Simulation summary

Q: What does DFT-r2SCAN give for Sn2Ir2La in I4/mmm, #139?
A: The V_zz(La) is 15.7 ×10²¹ V/m², the (V_xx − V_yy)/V_zz at the La site is 0.00, the abs(C_Q) for La is 78.1 MHz, the La NQR frequency ν_NQR (highest line) is 16.7 MHz, the V_zz(Sn) is -5.22 ×10²¹ V/m² and the (V_xx − V_yy)/V_zz at the Sn site is 0.00.

Task: estimate the DFT-HSE06 result for CdGa2Br2Cl2 in C2/m.
Answer: calculated direct gap E_g^dir 3.35 eV and calculated E_g^SOC 3.29 eV

Task: estimate the r2SCAN+U result for FeSe3O9 in Cc.
Answer: mean Bader basin volume V_Bader of Fe 9.5 Å^3, mean Bader basin volume V_Bader of Se 11.4 Å^3 and mean Bader basin volume V_Bader of O 16.5 Å^3

Task: estimate the DFT-r2SCAN result for Heusler SnPd2Ho.
Answer: n(Sn 5p) per atom summed over filled states 2.9 and normalized first moment of the occupied Sn 5p projected density of states about E_F -3.13 eV

Q: What does DFT-r2SCAN give for Ti2MgCaO6 in R3, #146?
A: The V_zz(Ca) is 2.36 ×10²¹ V/m², the (V_xx − V_yy)/V_zz at the Ca site is 0.00, the abs(C_Q) for Ca is 2.33 MHz, the Ca NQR frequency ν_NQR (highest line) is 0.499 MHz, the V_zz(Mg) is -0.015 ×10²¹ V/m² and the (V_xx − V_yy)/V_zz at the Mg site is 0.00.

Q: What does DFT-r2SCAN give for La3N2Se in Cmcm, #63?
A: The mean atomic volume is 22.8 Å^3/atom.

Task: estimate the DFT-r2SCAN result for GaInMg3 in P2_1/m, #11.
Answer: minimum magnesium–gallium bond distance d_min 2.93 Å and minimum magnesium–indium bond distance d_min 3.00 Å

Task: estimate the DFT-r2SCAN result for AlCu2Ca2 in C2/c, #15.
Answer: heat of formation -0.23 eV atom⁻¹

Q: What does DFT-r2SCAN give for Sc4NTe3 in Cmmm?
A: The heat of formation is -1.31 eV atom⁻¹.

Task: estimate the DFT-r2SCAN result for Au12Sr in I4/mmm, #139.
Answer: Im ε_inter at ħω = 0.5 eV 117, Im ε_inter at ħω = 0.75 eV 53, Im ε_inter at ħω = 1 eV 35, Im ε_inter at ħω = 1.25 eV 28, Im ε_inter at ħω = 1.5 eV 17 and Im ε_inter at ħω = 2 eV 8.8

Q: What does DFT-r2SCAN give for PdZr3S in Cmcm, #63?
A: The unscreened intraband plasma energy is 3.08 eV, the smallest principal Drude plasma energy ħω_p is 2.45 eV, the negative of the ratio of the real to the imaginary part of the permittivity at 633 nm is 0.23, the solar absorptance at zero transmittance is 43 %, the visible light transmittance of a 10 nm film is 26 % and the mean imaginary part of the interband dielectric function from 800 to 2500 nm is 37.

Q: What does DFT-r2SCAN give for Ca2Pd5Ga4 in Fmmm?
A: The Bader partial charge averaged over Ca sites is 1.46 e, the Bader partial charge averaged over Pd sites is -0.77 e and the Bader partial charge averaged over Ga sites is 0.23 e.

Task: estimate the r2SCAN+rVV10 result for AlZnRbAs2 in Cmme, #67.
Answer: n(Rb 4p) per atom summed over filled states 6.0, occupied Rb 4p band center relative to the valence band maximum -11.52 eV, n(Zn 3d) per atom summed over filled states 10, occupied Zn 3d band center relative to the valence band maximum -7.12 eV, n(Al 3p) per atom summed over filled states 1.9 and n(As 4s) per atom summed over filled states 1.7

Task: estimate the r2SCAN+U result for CoNiMg30O32 in P4/mmm, #123.
Answer: Pugh's ductility index (B/G) 1.28, P-wave velocity V_P 9.54 km/s, transverse speed of sound 5.90 km/s, average sound velocity 6.51 km/s, Debye temperature θ_D 922 K and lower limit of lattice thermal conductivity 2.7 W/m-K

Q: What does r2SCAN + SOC give for Pb4SrS5 in Immm, #71?
A: The hole-band spin splitting is 0.00 meV, the valence-band spin-splitting constant is 0.00 eV Å, the conduction-band spin splitting is 0.00 meV and the conduction-band spin-splitting coefficient α is 0.00 eV Å.

Task: estimate the DFT-r2SCAN result for SnSc6As3P2 in C2/m, #12.
Answer: σ_abs/V for a small spherical nanoparticle in water at λ = 400–700 nm 14 μm²/μm³ and σ_abs/V for a small spherical nanoparticle in water at λ = 700–1350 nm 6.6 μm²/μm³

Q: What does DFT-HSE06 give for RbCrSnS4 in Pm?
A: The calculated direct gap E_g^dir is 2.35 eV and the calculated E_g^SOC is 2.03 eV.

Task: estimate the DFT-r2SCAN result for Ni4RhPt4 in I4/mmm.
Answer: saturation magnetisation μ_0M_s 0.62 T and degree of spin polarisation at the Fermi energy -65 %

Task: estimate the DFT-r2SCAN result for Sn2Ni4CaSr in P-6m2, #187.
Answer: heat of formation -0.33 eV atom⁻¹

Task: estimate the r2SCAN+U result for WHfScO6 in P4_2nm, #102.
Answer: electron density-of-states effective mass 4.0 mₑ, electron effective density of states (Nc) at 300 K 2e+20 cm^-3, energy of the next same-spin conduction band above the lowest conduction band 0.00 eV, effective mass (holes) 16 mₑ, hole DOS mass m_dh 15 mₑ and valence band effective density of states N_v at 300 K 1.5e+21 cm^-3

Task: estimate the DFT-r2SCAN result for Zn3Rh4Fe in Pmmm, #47.
Answer: mean atomic volume 13.3 Å^3/atom

Task: estimate the DFT-HSE06 result for BiErBa2O6 in C2/m, #12 (remark: 4f levels left out).
Answer: calculated E_g 3.66 eV

Q: What does DFT-r2SCAN give for GaRhNiHf in F-43m, #216?
A: The spectral reflectance R(λ) at 450 nm is 46 %, the spectral reflectance R(λ) at 550 nm is 38 %, the spectral reflectance R(λ) at 633 nm is 41 % and the spectral reflectance R(λ) at 650 nm is 41 %.

Task: estimate the r2SCAN+U result for WRbF6 in P-1, #2.
Answer: magnitude of m_s(W) with SOC 0.43 μ_B and net μ_spin (SOC) 0.96 μB per formula unit

Q: What does r2SCAN+rVV10 give for C5H11KO8S in P2_1, #4?
A: The calculated volume deformation potential of the minimum direct band gap is -4.09 eV and the hydrostatic bulk modulus is 25.9 GPa.

Q: What does DFT-r2SCAN give for La2NH3 in C2/m?
A: The n(La 5d) per atom summed over filled states is 1.6, the occupied La 5d band center relative to the valence band maximum is -1.79 eV, the n(La 4f) per atom summed over filled states is 0.2, the occupied La 4f band center relative to the valence band maximum is -0.97 eV, the n(N 2p) per atom summed over filled states is 3.8 and the occupied N 2p band center relative to the valence band maximum is -0.87 eV.

Q: What does DFT-r2SCAN give for MoPdSr2O6 in C2/m, #12?
A: The hole effective mass along the b axis is 1.9 mₑ and the hole effective mass along c is 1.9 mₑ.

Task: estimate the DFT-r2SCAN result for Y2Ba2O5 in P4/mmm, #123.
Answer: electron density-of-states effective mass 0.74 mₑ, electron effective density of states (Nc) at 300 K 1.6e+19 cm^-3, energy offset of the second conduction band from the first 2.43 eV, effective mass (holes) 1.6 mₑ, hole DOS mass m_dh 2.7 mₑ and valence band effective density of states N_v at 300 K 1.1e+20 cm^-3

Task: estimate the DFT-r2SCAN result for Cu2BaSb2 in C2/m, #12.
Answer: n(Sb 5p) per atom summed over filled states 4.1 and normalized first moment of the occupied Sb 5p projected density of states about E_F -3.05 eV

Task: estimate the r2SCAN+rVV10 result for MgIn2Se4 in R-3m.
Answer: first-order pressure coefficient of the electronic gap 42.3 meV/GPa, calculated bandgap volume deformation potential α_V -1.40 eV, calculated volume deformation potential of the minimum direct band gap -1.36 eV and hydrostatic bulk modulus 33.1 GPa

Q: What does r2SCAN+rVV10 give for Sn2Sr2N in P2_1/m, #11?
A: The partial DOS of Sr 4d states at E_F per eV and Sr atom is 0.25, the partial DOS of Sn 5s states at E_F per eV and Sn atom is 0.026, the partial DOS of Sn 5p states at E_F per eV and Sn atom is 0.39 and the partial DOS of N 2p states at E_F per eV and N atom is 0.12.

Q: What does DFT-r2SCAN give for In2Pt3Sc2 in C2/m, #12?
A: The minimum scandium–platinum bond distance d_min is 2.70 Å and the minimum platinum–indium bond distance d_min is 2.80 Å.